Computed values

[r2SCAN+rVV10] single copper adatom on Al(111) whose surface layer is a quarter Bi (remark: the adatom is metastable, as it's lower once it enters or rearranges the surface; the adatom is partly embedded, or the surface buckles under it; the added element's arrangement is assumed): distance to the nearest Al atom (at its lowest site) = 2.40 Å, height above the clean surface's outermost atom (at its lowest site) = 0.53 Å, Bader charge (at its lowest site) = -0.92 e, magnitude of its Hirshfeld spin moment (at its lowest site) = 0.00 μB
[r2SCAN+rVV10] isolated Pt adatom on the bare NiAl(110) surface: distance to the nearest Al atom (at the easiest hop's saddle) = 2.30 Å, height above the clean surface's outermost atom (at the easiest hop's saddle) = 1.65 Å, Bader charge (at the easiest hop's saddle) = -1.09 e, magnitude of its Hirshfeld spin moment (at the easiest hop's saddle) = 0.00 μB